- ordered HfPtZn0.5Hg0.5 [C2/m], under biaxial strain of -0.8% in the (001) plane: HSE06 mean density of states in a window of roughly ±0.2 eV centred on EF 0.248 states/eV per atom, energy difference ΔE with respect to the unstrained lattice 2.010 meV per atom, direction-averaged in-plane stress σip (positive for tension) -2.182 GPa
- TaNbFe [Imma]: r2SCAN mean density of states in a window of roughly ±0.2 eV centred on EF 0.929 states/eV per atom, Hill shear modulus 71.22 GPa, Young's modulus (Voigt–Reuss–Hill average) 192.7 GPa, Poisson's ratio (Hill) 0.353, longitudinal wave velocity of the polycrystalline aggregate 5.160 km s⁻¹, vt (polycrystal) 2.462 km s⁻¹